Calculated properties

LaPdBi$_{2}$ (1 0 0) surface [P4/nmm], slab thickness = 9.3 Å; PBEsol; electron work function: 3.7 eV
Cu$_{2}$InSn (0 0 1) surface [Pmmn], slab thickness = 7.1 Å; LDA (remark: doubtful); N(E) within ~0.2 eV of E$_{F}$: 0.382 states/eV per atom
Ti$_{2}$PdSi$_{2}$ (1 0 0) surface [P4/mbm], slab thickness = 12.4 Å; MS-B86bl (remark: doubtful: it includes the strain energy of another functional's geometry); surface formation energy: 2.1 J/m2
ThP$_{2}$S$_{6}$ (1 0 1) surface [P4$_{2}$/m], slab thickness = 11.3 Å; PBEsol; calculated band gap E$_{g}$: 2.0 eV
β′-MoO3 [P21/c], Ir substituting for Mo (site 1 of 2), 1 in 8; r2SCAN+rVV10; substitutional energy: 6.7 eV
FeIr$_{5}$In$_{4}$ [P4/mmm]; HSE06; N(E) within ~0.2 eV of E$_{F}$: 0.279 states/eV per atom; electron spin polarization in an energy window around E$_{F}$: -15.38 %; largest atomic spin magnetic moment: 3.671 Bohr magnetons
Rb$_{2}$AsSnH [P2$_{1}$/m]; r²SCAN; V/N: 32 Å³/atom
Rh$_{2}$Ni$_{3}$ (10-11) surface [R-3m], slab thickness = 8.9 Å; r²SCAN (remark: doubtful); electron work function: 4.6 eV
RbNbCl$_{6}$ [R-3]; MS0 (remark: doubtful); effective mass of electrons: 2.81 m0
ordered Mg$_{0.25}$Cd$_{0.5}$Zn$_{0.25}$Se (11-20) surface [P3m1], slab thickness = 8.4 Å; r²SCAN; electron affinity: 3.8 eV
Ni$_{7}$Li$_{5}$ [Pmm2]; PBEsol; N(E) within ~0.4 eV of E$_{F}$: 1.022 states/eV per atom; electron spin polarization in an energy window around E$_{F}$: -30.43 %; largest atomic spin magnetic moment: 0.414 Bohr magnetons
CdHgZnSe$_{3}$ (0 1 0) surface [Cm], slab thickness = 8.4 Å; HSE06; electron affinity: 4.1 eV
LaRuSn [C2/m]; rev-vdW-DF2; N(E) within ~0.4 eV of E$_{F}$: 0.527 states/eV per atom
ordered HfS$_{1.2}$Se$_{0.8}$ [C2/m], sheet, 2-layer stack; HSE06+D3(BJ); ionization potential: 6.5 eV
PtAg$_{3}$ [I4/mmm], Au-on-Ag substitution (AuAg) (site 1 of 2), 1 in every 24 substituted; r²SCAN; N(E) within ~0.4 eV of E$_{F}$: 0.271 states/eV per atom
LaCoPdSb$_{2}$ [P4/nmm]; LDA; N(E) within ~0.2 eV of E$_{F}$: 0.533 states/eV per atom